Formula, Case, Theory, Remark, "Zn 1s binding energy shift without final-state effects, relative to the Zn average in the defect-free film [eV]", Defect-induced initial-state shift in the Zn 1s binding energy of the same atom [eV]
amorphous InGaZnO4, "Zn atom (bonded to 4 O; 2.95 Å from the defect) at interstitial H (charge -1; as H on metal; nearest metals Zn at 1.7 Å, Ga at 1.8 Å, Zn at 2.7 Å, Ga at 2.9 Å and Zn at 3.0 Å)", DFT (r2SCAN), "not checked against measurements; a learned potential made the glass; usually not the lowest form at this charge; without the cell's charged background, about 0.2 eV higher per unit of positive charge; with the core hole its sign may differ", -0.05, -0.10